Calculated properties

Compound & Space group & System & experimental value & Method & Result \\
\hline
Mo2PbCaO8 & I-4 & - & - & r²SCAN & E_onset (α = 10 μm⁻¹) 3.325 eV; optical reflectivity at a wavelength of 589 nm 16.77 %; real part of the complex refractive index at 589 nm 2.387; extinction coefficient k at 589 nm 0.000; real part of the complex refractive index at 193 nm 2.222 \\
TlAlPo2 & I4/mcm & +4.5% biaxial strain in the (001) plane & - & HSE06 & E_onset (α = 10 μm⁻¹) 1.931 eV; optical reflectivity at a wavelength of 589 nm 35.67 %; real part of the complex refractive index at 589 nm 3.831; extinction coefficient k at 589 nm 0.696; real part of the complex refractive index at 193 nm 1.482; extinction coefficient k at 193 nm 2.169 \\
anatase TiO2 & I41/amd & -0.5% uniaxial strain along [100] & unstrained TiO2 (anatase, I41/amd): refractive index = 2.52 (powder, pigment) & r²SCAN & E_onset (α = 10 μm⁻¹) 3.399 eV; real part of the complex refractive index at 589 nm 2.635; extinction coefficient k at 589 nm 0.000; real part of the complex refractive index at 193 nm 1.890; extinction coefficient k at 193 nm 1.032 \\
stannite-type SnHgCu2S4 & - & external pressure of 8 GPa & - & r²SCAN & E_onset (α = 10 μm⁻¹) 1.688 eV; optical reflectivity at a wavelength of 589 nm 29.07 %; real part of the complex refractive index at 589 nm 2.986; extinction coefficient k at 589 nm 0.976; real part of the complex refractive index at 193 nm 2.098; extinction coefficient k at 193 nm 1.673 \\
Al4InAs4Sb & I-4m2 & external pressure of 4 GPa & - & r²SCAN & E_onset (α = 10 μm⁻¹) 2.797 eV; optical reflectivity at a wavelength of 589 nm 30.25 %; real part of the complex refractive index at 589 nm 3.443; extinction coefficient k at 589 nm 0.058; real part of the complex refractive index at 193 nm 1.382; extinction coefficient k at 193 nm 2.782 \\
Rb2Ag2ZrSe4 & C222 & - & - & LAK & E_onset (α = 10 μm⁻¹) 3.042 eV; optical reflectivity at a wavelength of 589 nm 18.14 %; real part of the complex refractive index at 589 nm 2.483; extinction coefficient k at 589 nm 0.000; real part of the complex refractive index at 193 nm 1.920; extinction coefficient k at 193 nm 1.097 \\
orthorhombic AgCNS & Pnnm & - & - & LAK & E_onset (α = 10 μm⁻¹) 3.973 eV; optical reflectivity at a wavelength of 589 nm 12.82 %; real part of the complex refractive index at 589 nm 2.116; extinction coefficient k at 589 nm 0.000; real part of the complex refractive index at 193 nm 1.691; extinction coefficient k at 193 nm 0.944 \\
Sr2ZrSnO6 & P4/mmm & - & - & GGA-PBEsol & E_onset (α = 10 μm⁻¹) 4.471 eV; optical reflectivity at a wavelength of 589 nm 13.88 %; real part of the complex refractive index at 589 nm 2.188; extinction coefficient k at 589 nm 0.000; real part of the complex refractive index at 193 nm 2.215; extinction coefficient k at 193 nm 1.372 \\
cinnabar-type mercury selenide & P3221 & shear strain of +2.4% between the [11-20] and [1-100] directions & unstrained HgSe (F-43m): refractive index = 3.46 (at 589 nm) & evGW@r2SCAN & E_onset (α = 10 μm⁻¹) 2.882 eV; optical reflectivity at a wavelength of 589 nm 30.05 %; real part of the complex refractive index at 589 nm 3.421; extinction coefficient k at 589 nm 0.141; real part of the complex refractive index at 193 nm 1.457; extinction coefficient k at 193 nm 2.137 \\
calcium nitride & P63/mmc & - & - & GW (G₀W₀@r2SCAN) & E_onset (α = 10 μm⁻¹) 2.854 eV; optical reflectivity at a wavelength of 589 nm 18.51 %; real part of the complex refractive index at 589 nm 2.510; extinction coefficient k at 589 nm 0.001; real part of the complex refractive index at 193 nm 1.630; extinction coefficient k at 193 nm 0.834 \\
RbAgSiCl6 & P312 & at 2 GPa & - & HSE06 & E_onset (α = 10 μm⁻¹) 6.515 eV; optical reflectivity at a wavelength of 589 nm 7.067 %; real part of the complex refractive index at 589 nm 1.724; extinction coefficient k at 589 nm 0.000; real part of the complex refractive index at 193 nm 2.094; extinction coefficient k at 193 nm 0.116 \\
ordered Hf0.25Zr0.75O2 & I-42m & - & - & MN15-L & E_onset (α = 10 μm⁻¹) 5.289 eV; optical reflectivity at a wavelength of 589 nm 14.49 %; real part of the complex refractive index at 589 nm 2.229; extinction coefficient k at 589 nm 0.000; real part of the complex refractive index at 193 nm 2.957; extinction coefficient k at 193 nm 0.733 \\
Sn2Ge2SeSTe2 & Pm & - & - & GGA-PBEsol & E_onset (α = 10 μm⁻¹) 0.746 eV; optical reflectivity at a wavelength of 589 nm 69.15 %; real part of the complex refractive index at 589 nm 4.745; extinction coefficient k at 589 nm 5.340; real part of the complex refractive index at 193 nm 1.219; extinction coefficient k at 193 nm 2.055 \\
PtN2O2 & R-3m & - & - & DD-PBE0 & E_onset (α = 10 μm⁻¹) 4.069 eV; optical reflectivity at a wavelength of 589 nm 14.10 %; real part of the complex refractive index at 589 nm 2.202; extinction coefficient k at 589 nm 0.000; real part of the complex refractive index at 193 nm 1.997; extinction coefficient k at 193 nm 1.719 \\
Sr2Bi2O7 & C2/m & on the lattice of Ba2Bi2O7 & - & GGA-PBEsol & E_onset (α = 10 μm⁻¹) 1.469 eV; optical reflectivity at a wavelength of 589 nm 16.76 %; real part of the complex refractive index at 589 nm 1.928; extinction coefficient k at 589 nm 0.832; real part of the complex refractive index at 193 nm 1.967; extinction coefficient k at 193 nm 0.717 \\
ordered In0.5Al0.5Cl3 & C2 & - & - & PBEsol+D3(BJ) & E_onset (α = 10 μm⁻¹) 4.191 eV; optical reflectivity at a wavelength of 589 nm 11.69 %; real part of the complex refractive index at 589 nm 2.039; extinction coefficient k at 589 nm 0.000; real part of the complex refractive index at 193 nm 2.419; extinction coefficient k at 193 nm 0.432 \\
CuAsN2 & Fdd2 & I-42d-type ordering & - & HSE06 & E_onset (α = 10 μm⁻¹) 2.847 eV; optical reflectivity at a wavelength of 589 nm 24.31 %; real part of the complex refractive index at 589 nm 2.906; extinction coefficient k at 589 nm 0.319; real part of the complex refractive index at 193 nm 2.123; extinction coefficient k at 193 nm 1.041 \\
Al3B3N3SbP2 & P31m & (0001) in-plane biaxial strain of +1.5% & - & GW (G₀W₀@HSE06) & E_onset (α = 10 μm⁻¹) 3.642 eV; optical reflectivity at a wavelength of 589 nm 22.63 %; real part of the complex refractive index at 589 nm 2.814; extinction coefficient k at 589 nm 0.027; real part of the complex refractive index at 193 nm 2.647; extinction coefficient k at 193 nm 1.714 \\
Zn3Se2Te & I-4m2 & - & - & MN15-L & E_onset (α = 10 μm⁻¹) 3.192 eV; optical reflectivity at a wavelength of 589 nm 23.36 %; real part of the complex refractive index at 589 nm 2.860; extinction coefficient k at 589 nm 0.161; real part of the complex refractive index at 193 nm 1.823; extinction coefficient k at 193 nm 2.265 \\
CdZnCaTeO6 & R3 & - & - & B3PW91 & E_onset (α = 10 μm⁻¹) 5.087 eV; optical reflectivity at a wavelength of 589 nm 9.441 %; real part of the complex refractive index at 589 nm 1.887; extinction coefficient k at 589 nm 0.000; real part of the complex refractive index at 193 nm 2.111; extinction coefficient k at 193 nm 0.441 \\
H4GeNCl3 & R3 & - & - & r2SCAN+D3(BJ) & E_onset (α = 10 μm⁻¹) 3.179 eV; optical reflectivity at a wavelength of 589 nm 11.15 %; real part of the complex refractive index at 589 nm 2.002; extinction coefficient k at 589 nm 0.000; real part of the complex refractive index at 193 nm 1.917; extinction coefficient k at 193 nm 0.583 \\
yttrium(III) selenide & P-3m1 & shear strain of +2.25% between the [1-100] and [0001] directions & - & GGA-PBEsol & E_onset (α = 10 μm⁻¹) 2.139 eV; optical reflectivity at a wavelength of 589 nm 33.89 %; real part of the complex refractive index at 589 nm 3.730; extinction coefficient k at 589 nm 0.440; real part of the complex refractive index at 193 nm 1.595; extinction coefficient k at 193 nm 2.207 \\
4H-tin disulfide & - & - & SnS2 (CdI2 type, P-3m1): refractive index = 2.72 (single crystal, at 2100 nm, in the basal plane, 300 K, reflectivity) & TASK & E_onset (α = 10 μm⁻¹) 3.398 eV; optical reflectivity at a wavelength of 589 nm 20.51 %; real part of the complex refractive index at 589 nm 2.655; extinction coefficient k at 589 nm 0.000; real part of the complex refractive index at 193 nm 3.260; extinction coefficient k at 193 nm 1.353 \\
AlSe & Pnnm & - & - & GGA-PBEsol & E_onset (α = 10 μm⁻¹) 2.376 eV; optical reflectivity at a wavelength of 589 nm 28.72 %; real part of the complex refractive index at 589 nm 3.303; extinction coefficient k at 589 nm 0.144; real part of the complex refractive index at 193 nm 1.643; extinction coefficient k at 193 nm 2.060 \\
tin(II) telluride & Pnma & - & SnTe (Fm-3m): refractive index = 6.5 & r²SCAN & E_onset (α = 10 μm⁻¹) 1.282 eV; optical reflectivity at a wavelength of 589 nm 53.11 %; real part of the complex refractive index at 589 nm 4.799; extinction coefficient k at 589 nm 2.704; real part of the complex refractive index at 193 nm 0.963; extinction coefficient k at 193 nm 1.836 \\
Al4S2Se3Te & Pm & - & - & rev-vdW-DF2 & E_onset (α = 10 μm⁻¹) 2.559 eV; optical reflectivity at a wavelength of 589 nm 28.86 %; real part of the complex refractive index at 589 nm 3.296; extinction coefficient k at 589 nm 0.282; real part of the complex refractive index at 193 nm 2.082; extinction coefficient k at 193 nm 2.456 \\
Cu2Na2Rb2SbP & Pm & - & - & r²SCAN & E_onset (α = 10 μm⁻¹) 2.029 eV; optical reflectivity at a wavelength of 589 nm 28.00 %; real part of the complex refractive index at 589 nm 3.157; extinction coefficient k at 589 nm 0.510; real part of the complex refractive index at 193 nm 1.044; extinction coefficient k at 193 nm 1.638 \\
AlSCl & R3m & +1.6% axial strain in the [11-20] direction & - & rev-vdW-DF2 & E_onset (α = 10 μm⁻¹) 4.716 eV; optical reflectivity at a wavelength of 589 nm 13.53 %; real part of the complex refractive index at 589 nm 2.164; extinction coefficient k at 589 nm 0.000; real part of the complex refractive index at 193 nm 2.182; extinction coefficient k at 193 nm 1.587 \\
PdGeS & Pca21 & (010) biaxial strain, ε∥ = +1.5%, ε⊥ = 0 & - & mBJ & E_onset (α = 10 μm⁻¹) 1.009 eV; optical reflectivity at a wavelength of 589 nm 52.79 %; real part of the complex refractive index at 589 nm 4.765; extinction coefficient k at 589 nm 2.672; real part of the complex refractive index at 193 nm 1.390; extinction coefficient k at 193 nm 1.673 \\
Cu2Mg2Ca3P4 & P-3m1 & - & - & PBE0 & E_onset (α = 10 μm⁻¹) 3.209 eV; optical reflectivity at a wavelength of 589 nm 25.74 %; real part of the complex refractive index at 589 nm 3.060; extinction coefficient k at 589 nm 0.000; real part of the complex refractive index at 193 nm 2.418; extinction coefficient k at 193 nm 2.093 \\
lakargiite (calcium zirconate) & - & -1.6% axial strain in the [010] direction & unstrained CaZrO3 (orthorhombic perovskite, Pnma): refractive index = 2.06 (at 589 nm, greatest principal value) & r²SCAN & E_onset (α = 10 μm⁻¹) 4.949 eV; optical reflectivity at a wavelength of 589 nm 12.79 %; real part of the complex refractive index at 589 nm 2.114; extinction coefficient k at 589 nm 0.000; real part of the complex refractive index at 193 nm 2.554; extinction coefficient k at 193 nm 1.247 \\
C5N4 & R3c & (11-20) biaxial strain, ε∥ = +3%, ε⊥ = 0 & - & HSE06+D3 & E_onset (α = 10 μm⁻¹) 7.989 eV; optical reflectivity at a wavelength of 589 nm 5.070 %; real part of the complex refractive index at 589 nm 1.581; extinction coefficient k at 589 nm 0.000; real part of the complex refractive index at 193 nm 1.846; extinction coefficient k at 193 nm 0.000 \\